When MoW<sub>4</sub> (space group Fmmm, #69) is calculated with DFT-HSE06, the DOS near E<sub>F</sub> (about ±0.2 eV) is 0.352 states/eV per atom.
When SnCu (space group P2<sub>1</sub>/m, #11) is calculated with optPBE-vdW, the DOS near E<sub>F</sub> (about ±0.2 eV) is 0.390 states/eV per atom and the average v<sub>F</sub> is 9.754 10⁵ m/s.
When MnZnP (space group P4/nmm, #129) is calculated with DFT-r2SCAN, the DOS near E<sub>F</sub> (about ±0.2 eV) is 0.405 states/eV per atom, the DOS spin polarization near E<sub>F</sub> is 53.98 % and the largest local spin magnetic moment μ<sub>spin</sub> is 2.461 Bohr magnetons.
We ran DFT-HSE06 on Zn<sub>2</sub>AgMg (space group I-4m2, #119) and found that its DOS near E<sub>F</sub> (about ±0.2 eV) is 0.192 states/eV per atom and its average v<sub>F</sub> is 12.38 10⁵ m/s.
When Li5Ni (space group P-62m) is calculated with HISS+SOC, the DOS near E<sub>F</sub> (about ±0.2 eV) is 0.305 states/eV per atom.
We ran DFT-HSE06 on AuTa<sub>4</sub> (space group Fmmm, #69) (biaxially strained by -3% in the (010) plane) and found that its DOS near E<sub>F</sub> (about ±0.2 eV) is 0.730 states/eV per atom, its E(ε) − E(0) is 34.52 meV atom⁻¹ and its half-trace of the in-plane stress tensor (compression negative) is -10.18 GPa.
We ran mBEEF on AlCoHf<sub>4</sub> (space group I422, #97) and found that its DOS near E<sub>F</sub> (about ±0.2 eV) is 0.946 states/eV per atom.
We ran DFT-PBEsol on antiperovskite InSc<sub>3</sub>N and found that its DOS near E<sub>F</sub> (about ±0.2 eV) is 0.461 states/eV per atom, its free-carrier plasma energy averaged over all directions is 2.963 eV and its ⟨ρλ⟩ (orientational average) is 19.88 10⁻¹⁶ Ω m².
When HfV3P2 (space group I4mm) (+1.5% biaxial strain in the (110) plane, other dimensions held) is calculated with HISS, the DOS near E<sub>F</sub> (about ±0.2 eV) is 0.422 states/eV per atom, the E(ε) − E(0) is 10.26 meV atom⁻¹ and the half-trace of the in-plane stress tensor (compression negative) is 7.652 GPa.
When TiNbW2N4 (space group Pmm2) is calculated with DFT (LDA), the DOS near E<sub>F</sub> (about ±0.2 eV) is 0.311 states/eV per atom.
When Co<sub>5</sub>Nb (space group Cmmm, #65) (fixed NbIr<sub>5</sub> cell) is calculated with DFT (LDA), the DOS near E<sub>F</sub> (about ±0.2 eV) is 1.441 states/eV per atom, the DOS spin polarization near E<sub>F</sub> is -62.92 % and the largest local spin magnetic moment μ<sub>spin</sub> is 1.554 Bohr magnetons.
When HfPdAgCd (space group F-43m) is calculated with DFT-HSE06, the DOS near E<sub>F</sub> (about ±0.2 eV) is 0.546 states/eV per atom, the average v<sub>F</sub> is 5.434 10⁵ m/s, the G<sub>H</sub> is 35.76 GPa, the Young's modulus E in the Hill approximation is 98.17 GPa, the elastic modulus C<sub>11</sub> is 147.9 GPa and the elastic modulus C<sub>12</sub> is 118.6 GPa.
When V<sub>3</sub>ZrC<sub>4</sub> (space group Pmm2, #25) is calculated with v2-sregTM, the DOS near E<sub>F</sub> (about ±0.2 eV) is 0.520 states/eV per atom.
We ran MS0 on Ru<sub>5</sub>Ti (space group P-62m, #189) and found that its DOS near E<sub>F</sub> (about ±0.2 eV) is 1.187 states/eV per atom.
When MnAgO<sub>2</sub> (space group C2/m, #12) (biaxially strained by +2% in the (100) plane) is calculated with TPSS (remark: not the ground state), the DOS near E<sub>F</sub> (about ±0.2 eV) is 0.088 states/eV per atom, the DOS spin polarization near E<sub>F</sub> is 84.87 % and the largest local spin magnetic moment μ<sub>spin</sub> is 3.623 Bohr magnetons.
When AlGaHf (space group P-6m2, #187) is calculated with MS1, the DOS near E<sub>F</sub> (about ±0.2 eV) is 0.440 states/eV per atom and the average v<sub>F</sub> is 6.178 10⁵ m/s.
When W<sub>3</sub>Nb<sub>5</sub> (space group P4/mmm, #123) is calculated with DFT-HSE06, the DOS near E<sub>F</sub> (about ±0.2 eV) is 0.786 states/eV per atom.
When Cd<sub>3</sub>SeC<sub>3</sub> (space group P-6m2, #187) (fixed Ca<sub>3</sub>SeC<sub>3</sub> cell) is calculated with vdW-DF3-opt2, the DOS near E<sub>F</sub> (about ±0.2 eV) is 0.471 states/eV per atom.
When Hf3NbNi2 (space group Fmm2) is calculated with DFT-PBEsol, the DOS near E<sub>F</sub> (about ±0.2 eV) is 0.920 states/eV per atom, the G<sub>H</sub> is 38.36 GPa, the Young's modulus E in the Hill approximation is 106.5 GPa, the Poisson's ratio ν<sub>H</sub> in the Hill approximation is 0.388, the speed of sound (longitudinal, polycrystalline) is 4.108 km s⁻¹ and the speed of sound (shear waves, polycrystal) is 1.760 km s⁻¹.
When PdAu (space group I4<sub>1</sub>/amd, #141) is calculated with DFT-r2SCAN (remark: doubtful: the average over energy may be far from the value at the Fermi level itself, and can even change the other way), the DOS near E<sub>F</sub> (about ±0.2 eV) is 0.532 states/eV per atom.
When Mg2Sc6N (space group Fm-3m) is calculated with DFT-r2SCAN, the DOS near E<sub>F</sub> (about ±0.2 eV) is 0.797 states/eV per atom, the G<sub>H</sub> is 46.91 GPa, the Young's modulus E in the Hill approximation is 113.6 GPa, the elastic modulus C<sub>11</sub> is 104.5 GPa, the elastic modulus C<sub>12</sub> is 46.04 GPa and the elastic modulus C<sub>44</sub> is 64.38 GPa.
We ran r²SCAN+SOC on Ir<sub>2</sub>ZrCa (space group P4/mmm, #123) (biaxially strained by -1.5% in the (001) plane) (remark: doubtful) and found that its DOS near E<sub>F</sub> (about ±0.2 eV) is 0.344 states/eV per atom and its average v<sub>F</sub> is 6.374 10⁵ m/s.
We ran rev-vdW-DF2 on ScBa<sub>2</sub>O<sub>3</sub> (space group Immm, #71) (uniaxial strain ∥ [001]: +1.5%) and found that its DOS near E<sub>F</sub> (about ±0.2 eV) is 0.129 states/eV per atom, its E(ε) − E(0) is 1.689 meV atom⁻¹ and its stress along the uniaxial loading direction (positive for tension) is 1.846 GPa.
We ran DFT-HSE06 on Al<sub>4</sub>NiPtRh<sub>2</sub> (space group R-3m, #166) (sheared by +4.5% between the [1-100] and [0001] axes) and found that its DOS near E<sub>F</sub> (about ±0.2 eV) is 0.290 states/eV per atom, its E(ε) − E(0) is -5.921 meV atom⁻¹ and its shear stress σ<sub>s</sub> is -0.960 GPa.
We ran LAK on Al<sub>2</sub>Si (space group P4/nmm, #129) (fixed Mg<sub>2</sub>Si cell) and found that its DOS near E<sub>F</sub> (about ±0.2 eV) is 0.462 states/eV per atom.
We ran r²SCAN-L on FeCoSb (space group P4/nmm, #129) and found that its DOS near E<sub>F</sub> (about ±0.2 eV) is 0.628 states/eV per atom, its DOS spin polarization near E<sub>F</sub> is -40.81 % and its largest local spin magnetic moment μ<sub>spin</sub> is 2.700 Bohr magnetons.
We ran DFT-PBEsol on TiW<sub>2</sub>SiC<sub>4</sub> (space group P3m1, #156) (biaxially strained by -1% in the (0001) plane) and found that its DOS near E<sub>F</sub> (about ±0.2 eV) is 0.453 states/eV per atom, its E(ε) − E(0) is 2.355 meV atom⁻¹ and its half-trace of the in-plane stress tensor (compression negative) is -3.197 GPa.
When NbP (space group R3m, #160) is calculated with DFT-PBEsol, the DOS near E<sub>F</sub> (about ±0.2 eV) is 0.660 states/eV per atom, the average v<sub>F</sub> is 3.740 10⁵ m/s, the free-carrier plasma energy averaged over all directions is 4.255 eV, the free-carrier plasma energy in the ab plane is 4.521 eV, the c-axis unscreened plasma energy is 3.665 eV and the ⟨ρλ⟩ (orientational average) is 11.55 10⁻¹⁶ Ω m².
When Zr<sub>2</sub>N (space group I4<sub>1</sub>/amd, #141) (biaxially strained by +4.5% in the (001) plane) is calculated with HSEsol, the DOS near E<sub>F</sub> (about ±0.2 eV) is 0.413 states/eV per atom, the E(ε) − E(0) is 71.09 meV atom⁻¹ and the half-trace of the in-plane stress tensor (compression negative) is 14.11 GPa.
We ran optB86b-vdW on ZnAg<sub>2</sub> (space group Fmmm, #69) and found that its DOS near E<sub>F</sub> (about ±0.2 eV) is 0.270 states/eV per atom and its average v<sub>F</sub> is 11.50 10⁵ m/s.
We ran DFT-r2SCAN on CdSnZn2Te4 (space group C2/m) and found that its DOS near E<sub>F</sub> (about ±0.2 eV) is 0.143 states/eV per atom.
When MnCoCaGe<sub>2</sub> (space group I-4m2, #119) (biaxially strained by +0.5% in the (001) plane) is calculated with DFT (LDA), the DOS near E<sub>F</sub> (about ±0.2 eV) is 0.699 states/eV per atom, the DOS spin polarization near E<sub>F</sub> is -41.57 % and the largest local spin magnetic moment μ<sub>spin</sub> is 2.154 Bohr magnetons.